| Formula | Case | Functional | Remark | Result |
|---|---|---|---|---|
| (0001) surface of β-Si3N4 with NH2 and NH coverages of 6.0 and 6.0 nm⁻² | surface N atom (bonded to 2 H and Si, and to Hf of the adsorbate; donating an H bond to N; 0.2 Å above the adsorbate-free surface's top heavy atom) beside the adsorbed product of the step N-Hf(NMe2)3* + N2H4 → N-Hf(NMe2)2(NHNH2)* + HNMe2 (earlier: Hf(NMe2)4 binds at N-H and loses NMe2 as HNMe2), adsorbed at a surface density of 0.67 × 10¹⁴ per cm² | r²SCAN ΔSCF on r²SCAN+rVV10 geometries | its lab check passed, but had no case like this; the product may have lower forms | nitrogen 1s ionisation energy referred to the adsorbate-free surface's vacuum level after calibration against a single measured line 402.23 eV; N 1s chemical shift referenced to the substrate's own N 1s line 1.81 eV; N 1s initial-state shift vs. the substrate line 1.18 eV; ΔBE_final(N 1s) vs. substrate peak 0.63 eV |
| (101) surface of α-cristobalite SiO2 with a single-silanol density of 4.9 nm⁻² | N atom (in C6H19HfInN3O2; bonded to 2 C and Hf; one of 2 alike) of the adsorbed product of the step In-O-H* + Hf(NMe2)4 → In-O-Hf(NMe2)3* + HNMe2 (earlier: InMe3 binds at O-H and loses Me as CH4, then H2O replaces the grafted group's Me with OH, releasing CH4 (twice)), adsorbed at a surface density of 0.61 × 10¹⁴ per cm² | r²SCAN ΔSCF on r²SCAN+rVV10 geometries | its lab check passed, but had no case like this; the product may have lower forms | nitrogen 1s ionisation energy referred to the adsorbate-free surface's vacuum level after calibration against a single measured line 403.70 eV |